Computed values

| Crystal | Space group | System | Method | Remark | Result |
|---|---|---|---|---|---|
| ordered Mg0.2Hg0.8Te | #160 | - | B1WC | - | calculated widest gap near the Fermi level 0.300 eV; calculated gap between filled and empty levels 0.300 eV |
| Ru3PtAl4 | R-3m | - | HSE06 | - | density of states within about 0.2 eV of the Fermi level 0.195 states/eV per atom |
| CaTi2O4 | Cmcm | Na substituting for Ti, 12.5% Na | r2SCAN | - | lattice constant a 3.058 Å; lattice constant b 9.790 Å; lattice constant c 10.10 Å; mean distance from the doped site to its 6 nearest neighbours 2.221 Å; change in volume per atom 1.163 % |
| Ti4SnTe8 | #166 | antimony at the tellurium position (Sb(Te)) (4-fold site), 1 of 16 replaced | r2SCAN | - | lattice constant a 7.699 Å; lattice constant c 22.82 Å; mean distance from the doped site to its 4 nearest neighbours 2.806 Å; change in volume per atom -0.142 % |
| Cu2Al3 | P-3m1 | (11-20) surface, 6.1 Å film | LDA | - | work function 4.54 eV |
| ordered Mg0.25Cd0.5Hg0.25Se | #25 | neutral missing mercury atom (V(Hg)), 32-atom supercell, referenced to the pure elements | r2SCAN | - | formation energy 2.85 eV |
| In2AlN3 | #186 | gallium at the aluminum position (Ga(Al)), 1 of 8 replaced | HSE06 | - | calculated widest gap near the Fermi level 1.506 eV; calculated gap between filled and empty levels 1.506 eV |
| ordered GeTe0.5Se0.5 | #10 | - | PET-OMAD-S (machine-learned potential) | doubtful: it includes the strain energy of another functional's geometry | energy of mixing from GeTe and GeSe in the R-3m structure 6.535 meV/atom |
| CrRu5 | #8 | (010) face, 6.7 Å thick | r2SCAN | doubtful | calculated band gap 0.00 eV |
| Pd3Au3Ag | #176 | - | r2SCAN | - | lattice constant a 7.502 Å; lattice constant c 4.703 Å |
| CaBi2S4 | - | neutral S vacancy (6-fold site) in a sheet, 28-atom cell, from the pure elements | r2SCAN+D3(BJ)-ATM | - | formation energy 3.49 eV |
| HfNb2Se6 | #12 | - | r2SCAN+D3(BJ) | - | mean spacing of the layers 6.197 Å |
| 2H-VS2 | #194 | nanosheet, 3-layer-thick film | rev-vdW-DF2 | - | magnetic moment 0.27 μB/atom |
| Zn4HfSnO8 | #10 | neutral oxygen self-interstitial (O(i)), 28-atom supercell, referenced to the pure elements | r2SCAN+rVV10 | - | formation energy 1.25 eV |
| Co5Pd2 | #12 | (001) face, 15.1 Å thick | r2SCAN | - | surface energy 1.79 J/m2 |
| ordered CsMg0.5Cd0.5Sb0.5As0.5 | #24 | - | PBEsol | - | bulk modulus 19 GPa |